First-principles data

We ran optB88-vdW on β-FeB (Pnma) and found that its net magnetic moment μ is 0.6 μB/atom. Measurements on it find a saturation moment per atom of 0.56 μB (FeB type, bulk magnetic measurements).

We ran vdW-DF-cx on PrPt (Pnma) and found that its formation energy is -1.1 eV atom⁻¹. When PrPt (Cmcm) is measured, the formation enthalpy is -206.9 kJ/mol (298 K, high temperature calorimetry).